{"compound": "CdI2-type platinum(IV) oxide", "lab value": "PtO2 (phase not stated): formation enthalpy -133.98 kJ/mol (298 K)", "method": "optB86b-vdW", "formation energy [eV/atom]": -0.6}
{"compound": "Ta3V6Hg2B16", "space_group": "Immm", "method": "r2SCAN", "net spin moment [μ_B/atom]": 0.0}
{"compound": "YAl2Si2", "space_group": "P-3m1", "method": "r2SCAN", "formation energy [eV/atom]": -0.4}
{"compound": "CsCuZrS3", "space_group": "#63", "system": "(011) facet", "method": "r2SCAN", "surface energy per unit area [J/m²]": 0.4}
{"compound": "Co3WN4", "space_group": "I-42m", "method": "r2SCAN", "ρ_calc [g/cm^3]": 7.70, "formation energy ΔE_cp relative to the most competing phases [meV/atom]": 69, "cohesion energy [eV/atom]": 5.27}
{"compound": "Ba4Sr4Y4Al3SiO17N2F", "space_group": "#1", "method": "r2SCAN", "rigidity modulus [GPa]": 71, "Young's modulus of elasticity [GPa]": 175}
{"compound": "ThRu2P2", "space_group": "#62", "method": "r2SCAN", "mean atomic volume [Å^3/atom]": 18}
{"compound": "C15 Laves phase BaPd2", "space_group": "Fd-3m", "method": "r2SCAN", "ρ_calc [g/cm^3]": 9.04, "formation energy ΔE_cp relative to the most competing phases [meV/atom]": -73, "cohesion energy [eV/atom]": 4.06, "density of states at the Fermi energy [per eV per atom]": 0.19}